Computed values

We ran SevenNet-0 (machine-learned potential) on NbCrC2 in P4/mmm and found that its volume per atom is 10.3 A^3/atom.